Computed values

Task: estimate the r2SCAN meta-GGA result for Ru₄Cu₃Al₃(100) (C2/m, #12) (film thickness 7.3 Å) (remark: doubtful: the cells may differ in a second way, such as a distortion that only some of them made, so their differences needn't come from the stated change).
Answer: γ_surf 1.5 J/m^2